{"formula": "LuRhGe", "sg": "Pnma", "xc": "r²SCAN", "stiffness coefficient c44 [GPa]": 77.0, "stiffness coefficient c55 [GPa]": 65.6, "stiffness coefficient c66 [GPa]": 72.1}
{"formula": "Sc5SiSe5", "sg": "C2/m", "xc": "r²SCAN", "stiffness coefficient c46 [GPa]": -0.3}
{"formula": "Ba5Mg4Au4", "sg": "I4/m", "xc": "r²SCAN", "stiffness coefficient c11 [GPa]": 43.4, "stiffness coefficient c12 [GPa]": 24.8, "stiffness coefficient c13 [GPa]": 27.0, "stiffness coefficient c33 [GPa]": 47.9, "stiffness coefficient c44 [GPa]": 11.6, "stiffness coefficient c66 [GPa]": 12.9}
{"formula": "Y2Ir2ZnAl", "sg": "Ibam", "xc": "r²SCAN", "stiffness coefficient c44 [GPa]": 49.7, "stiffness coefficient c55 [GPa]": 33.3, "stiffness coefficient c66 [GPa]": 48.8}
{"formula": "Ca2Pt6As", "sg": "C2/m", "xc": "r²SCAN", "stiffness coefficient c44 [GPa]": 30.4, "stiffness coefficient c55 [GPa]": 47.2, "stiffness coefficient c66 [GPa]": 75.0, "stiffness coefficient c15 [GPa]": 8.1, "stiffness coefficient c25 [GPa]": -2.0, "stiffness coefficient c35 [GPa]": 9.3}
{"formula": "Yb2O2S", "sg": "P-3m1", "xc": "r²SCAN", "stiffness coefficient c11 [GPa]": 219, "stiffness coefficient c12 [GPa]": 93.3, "stiffness coefficient c13 [GPa]": 78.3, "stiffness coefficient c33 [GPa]": 209, "stiffness coefficient c44 [GPa]": 83.6, "stiffness coefficient c14 [GPa]": 4.6}
{"formula": "Zn2Cr5(PO4)6", "sg": "P-1", "xc": "r²SCAN+U", "stiffness coefficient c45 [GPa]": -5.7, "stiffness coefficient c46 [GPa]": -6.9, "stiffness coefficient c56 [GPa]": 8.9}
{"formula": "HfO2", "sg": "Pbcn", "xc": "r²SCAN", "stiffness coefficient c11 [GPa]": 312, "stiffness coefficient c12 [GPa]": 174, "stiffness coefficient c13 [GPa]": 171, "stiffness coefficient c22 [GPa]": 264, "stiffness coefficient c23 [GPa]": 88.6, "stiffness coefficient c33 [GPa]": 319}
{"formula": "MnCo2GaC", "sg": "P4/mmm", "xc": "r²SCAN", "stiffness coefficient c11 [GPa]": 307, "stiffness coefficient c12 [GPa]": 110, "stiffness coefficient c13 [GPa]": 40.4, "stiffness coefficient c33 [GPa]": 310, "stiffness coefficient c44 [GPa]": 58.4, "stiffness coefficient c66 [GPa]": 77.4}
{"formula": "BaLa2In3", "sg": "P4/mmm", "xc": "r²SCAN", "stiffness coefficient c11 [GPa]": 49.2, "stiffness coefficient c12 [GPa]": 35.1, "stiffness coefficient c13 [GPa]": 33.6, "stiffness coefficient c33 [GPa]": 55.6, "stiffness coefficient c44 [GPa]": 29.3, "stiffness coefficient c66 [GPa]": 35.8}
{"formula": "V2FePd6", "sg": "Fmmm", "xc": "r²SCAN", "stiffness coefficient c44 [GPa]": 88.7, "stiffness coefficient c55 [GPa]": 116, "stiffness coefficient c66 [GPa]": 91.8}
{"formula": "MgCoSb", "sg": "R-3m", "xc": "r²SCAN", "stiffness coefficient c11 [GPa]": 153, "stiffness coefficient c12 [GPa]": 60.3, "stiffness coefficient c13 [GPa]": 26.0, "stiffness coefficient c33 [GPa]": 171, "stiffness coefficient c44 [GPa]": 60.5, "stiffness coefficient c14 [GPa]": 4.1}